Q: What does optB88-vdW give for AuCu3-type YSn3 (Pm-3m) (-3.6% uniaxial strain along [111])?
A: The lowest optical phonon at the zone centre (negative if imaginary) is 66.04 cm⁻¹.

Task: estimate the SevenNet-0 (machine-learned potential) result for TiNiSb (F-43m, no. 216).
Answer: bulk modulus 136 GPa

Task: estimate the SevenNet-l3i5 (machine-learned potential) result for Cu2CdSiO4 (P-3m1, no. 164).
Answer: lowest optical phonon at the zone centre (negative if imaginary) 21.96 cm⁻¹

Task: estimate the HSEsol result for Mn2AlO4 (Imma).
Answer: largest spin moment on one atom 3.902 μB

Task: estimate the DFT (PBEsol) result for La2CoCuSb4 (P-4m2, no. 115) (under biaxial strain of +1.5% in the (001) plane) (remark: doubtful).
Answer: magnetic moment 0.07 μB/atom

Task: estimate the DFT (LDA) result for Mo2Re2S5Se3 (Pm).
Answer: theoretical band gap 0.00 eV

Task: estimate the DFT (PBE) result for MgZnSe2 (R3m).
Answer: formation energy -0.97 eV/atom

Task: estimate the MACE-MPA-0 (machine-learned potential) result for ordered Ba0.5Sr0.5Zr0.5Ti0.5O3 (F-43m, no. 216) (+2% biaxial strain in (001), no Poisson relaxation).
Answer: energy relative to the unstrained cell 12.28 meV/atom and mean in-plane stress, positive in tension 6.739 GPa

Q: What does Stillinger-Weber (force field) give for ordered Cd0.625Zn0.375S0.125Se0.875 (R3m, no. 160) (under biaxial strain of -3.6% in the (0001) plane)?
A: The volume is 24.1 Å³/atom.

Task: estimate the PET-OMat-S (machine-learned potential) result for alpha-cristobalite-like carbon dioxide (under biaxial strain of -1.2% in the (001) plane).
Answer: energy relative to the unstrained cell 2.354 meV/atom and mean in-plane stress, positive in tension -4.093 GPa

Q: What does SevenNet-0 (machine-learned potential) give for HfMo2Cr (P2/m, no. 10) (remark: doubtful: it relaxed to a cell whose proportions differ from the given one's by over 8%)?
A: The volume is 16.4 Å³/atom.

Q: What does DFT (r2SCAN) give for Sn3SiGe4 (Cm)?
A: The volume is 26.8 Å³/atom.